Computed values

formula; symmetry; case; theory; calculated VBM–CBM gap [eV]
BaFe2TiO6; R3; at the lattice parameters of BaFe2HfO6; hybrid DFT (HSE06); 3.14